DFT results

HfZrIr4Zn2 [P4/mmm] | DFT-r2SCAN | L* 77 | redness (a*) 11 | color parameter b* 12 | CIELAB chroma 16
BaSrGe3 [Cmcm] | DFT-r2SCAN | L* 68 | redness (a*) 5 | color parameter b* -1 | CIELAB chroma 5